First-principles data

Sc4AsPSe2 in P2/m by r2SCAN+D3(BJ) (remark: doubtful: it includes the strain energy of another functional's geometry) => alloy formation enthalpy from the R3̄m parent compounds Sc₂AsSe and Sc₂PSe 2.110 meV/atom